Calculated properties

DFT (r2SCAN) predicts that tetragonal Sc2Au2Sn (space group P4/mbm) has a shear modulus G of 45.2 GPa, an E-modulus of 119 GPa, a Poisson's ratio σ of 0.31, a crystal density of 9.83 g/cm3, a bulk modulus under hydrostatic loading of 105 GPa and a universal elastic anisotropy index of 0.29.